First-principles data

crystal, case, functional, remark, result
O1 Zn1, "Te(O), charge 0, atom: Zn with 3 O at 1.96 Å and 1 Te at 2.47 Å, 2.5 Å from the defect", r2SCAN ΔSCF, "such values missed their lab check, which had only other elements", Zn 2p core-level binding energy shift from the defect-free crystal 0.23 eV; Zn 2p initial-state CLS vs. defect-free bulk 0.71 eV; final-state relaxation contribution to the Zn 2p BE shift from the perfect-lattice value -0.48 eV
"AlCl₃ on an initially clean TiO₂(001) surface, anatase polymorph", molecularly adsorbed at 0.78 per nm², r2SCAN+rVV10, "partly dissociated, with a bond stretched by over 18%; the real surface's reconstruction is left out; a bond of the surface opens", shortest Cl(adsorbate)-Ti(surface) bond length 2.34 Å; shortest Al(adsorbate)-O(surface) bond length 1.78 Å; maximum change in Al–Cl bond length upon adsorption 0.437 Å